Simulation summary

Formula; Symmetry; Case; Theory; Energy of the overall reaction per atom removed [eV]
bulk solid phase of SrF2; Fm-3m; etch reaction SrF2(s) + HNMe2(g) → SrF(NMe2)(g) + HF(g); r²SCAN+rVV10; 6.32